We ran PET-OMAD-S (machine-learned potential) on BaY3Pd (space group Pm-3m) and found that its longitudinal speed of sound in a polycrystal is 3.842 km/s, its transverse speed of sound in a polycrystal is 2.133 km/s and its elastic Debye temperature is 219.2 K.

When Zr5TiO3 (space group P31m) is calculated with PBEsol, the longitudinal speed of sound in a polycrystal is 6.605 km/s, the transverse speed of sound in a polycrystal is 3.643 km/s and the elastic Debye temperature is 488.8 K.

We ran PET-OMat-S (machine-learned potential) on LaYRuPd (space group F-43m) and found that its longitudinal speed of sound in a polycrystal is 3.706 km/s, its transverse speed of sound in a polycrystal is 1.532 km/s and its elastic Debye temperature is 183.6 K.

When Sr6Bi3IBr2 (space group C2/m) is calculated with PBEsol, the longitudinal speed of sound in a polycrystal is 2.753 km/s, the transverse speed of sound in a polycrystal is 1.564 km/s and the elastic Debye temperature is 154.8 K.

When half-Heusler ZrRuTe is calculated with PET-OMat-S (machine-learned potential), the longitudinal speed of sound in a polycrystal is 4.995 km/s, the transverse speed of sound in a polycrystal is 2.856 km/s and the elastic Debye temperature is 342.3 K.

When Mg3Hf2ZrNi6 (space group Immm) is calculated with PBEsol, the longitudinal speed of sound in a polycrystal is 5.064 km/s, the transverse speed of sound in a polycrystal is 2.639 km/s and the elastic Debye temperature is 360.1 K.

When SrCu5 (space group F-43m) is calculated with PET-OMAD-S (machine-learned potential), the longitudinal speed of sound in a polycrystal is 3.867 km/s, the transverse speed of sound in a polycrystal is 1.544 km/s and the elastic Debye temperature is 211.5 K.

We ran PET-OMat-S (machine-learned potential) on TiCoNiAl (space group F-43m) and found that its longitudinal speed of sound in a polycrystal is 6.200 km/s, its transverse speed of sound in a polycrystal is 3.060 km/s and its elastic Debye temperature is 439.6 K.

When TaPdIn (space group Cmcm) is calculated with PBEsol, the longitudinal speed of sound in a polycrystal is 4.304 km/s, the transverse speed of sound in a polycrystal is 2.013 km/s and the elastic Debye temperature is 260.8 K.

When Cs2CaCdBr6 (space group Fm-3m) is calculated with PET-MAD-S 1.6 (machine-learned potential), the longitudinal speed of sound in a polycrystal is 3.060 km/s, the transverse speed of sound in a polycrystal is 1.682 km/s and the elastic Debye temperature is 169.9 K.

We ran GAM on NbOsP (space group F-43m) and found that its longitudinal speed of sound in a polycrystal is 5.426 km/s, its transverse speed of sound in a polycrystal is 2.648 km/s and its elastic Debye temperature is 349.5 K.

When ordered Ga0.8Al0.2As (space group I-4) is calculated with PBEsol, the longitudinal speed of sound in a polycrystal is 5.040 km/s, the transverse speed of sound in a polycrystal is 2.918 km/s and the elastic Debye temperature is 340.5 K.